formula, space group, system, method, phononic part of the thermal conductivity [W/m-K], isotopically pure lattice thermal conductivity [W/m-K], lattice thermal conductivity including grain-boundary scattering (100 nm grains) [W/m-K], lattice contribution to the thermal diffusivity [mm²/s], CV per unit volume [MJ/(m³ K)], heat-capacity-weighted phonon–phonon linewidth in per cent of frequency
Li3BN2 (lithium boronitride), P2_1/c, 300 K, r2SCAN, 2.7, 2.8, 2.4, 0.91, 3.00, 4.8